Computed values

| Crystal | Case | Method | Result |
|---|---|---|---|
| the first transition state in the aqueous cleavage of the Si-Ge bond of SiH(GeH3)(OH)-GeH3 (a cluster model of SiGe) by HF2⁻ with NH4⁺ | 3 further explicit waters, etchant at 1 mol/L, its parts already together, associative path; at this point: Si-F forms | B3LYP-D4/C-PCM | Si-Ge distance (bond to the leaving group) 2.387 Å; magnitude of the imaginary frequency 95 cm-1; Si-F distance (forming bond) 2.288 Å; angle between the forming bond and the bond to the leaving group 79 degrees |
| first intermediate in the aqueous oxidation of the Si-Ge bond of SiF3-Ge(SiH3)3 (a cluster model of SiGe) by peracetic acid | 3 further explicit waters, etchant at 1 mol/L, multistep oxidation; at this point: adduct | B3LYP-D4/C-PCM | Si-Ge distance (bond to the leaving group) 2.413 Å; Si-O distance (new bond) 1.774 Å; angle between the new bond and the bond to the leaving group 84 degrees |
| INT2 for Si–Ge bond cleavage in SiF3-Ge(SiH3)3 (SiGe cluster model) by aqueous HF2⁻ | 3 further explicit waters, etchant at 1 mol/L, associative path; at this point: adduct | B3LYP-D4/C-PCM | Si-Ge distance (bond to the leaving group) 2.477 Å |
| second activated complex formed as HF splits the silicon–germanium bond of Si(OH)F2-GeH3 (a cluster mimicking SiGe) in aqueous solution | 3 further explicit waters, etchant at 1 mol/L, associative path; at this point: Si-Ge breaks and 2 H transfers | B3LYP-D4/C-PCM | Si-Ge distance (bond to the leaving group) 3.261 Å; magnitude of the imaginary frequency 152 cm-1 |
| second intermediate on the aqueous F⁻ pathway for breaking the Si-Ge bond of the SiH2F-GeH3 cluster representing SiGe | 3 further explicit waters, etchant at 1 mol/L, associative path; at this point: with the bond broken and a new group on the center | B3LYP-D4/C-PCM | Si-Ge distance (bond to the leaving group) 3.885 Å |
| first saddle point on the reaction path for Si–Ge bond breaking by water with H3PO4 assistance in the water-solvated SiGe model cluster SiH2(OH)-GeH3 | 3 further explicit waters, etchant at 1 mol/L, direct path with no adduct; at this point: Si-O forms, Si-Ge breaks and 2 H transfers | B3LYP-D4/C-PCM | Si-Ge distance (bond to the leaving group) 3.076 Å; magnitude of the imaginary frequency 85 cm-1; Si-O distance (forming bond) 1.700 Å; angle between the forming bond and the bond to the leaving group 177 degrees |
| INT2 for Si–Ge bond cleavage in Si(GeH3)(OH)F-GeH3 (SiGe cluster model) by aqueous OH⁻ | 3 further explicit waters, etchant at 1 mol/L, associative path; at this point: with the bond broken and a new group on the center | B3LYP-D4/C-PCM | Si-Ge distance (bond to the leaving group) 4.278 Å |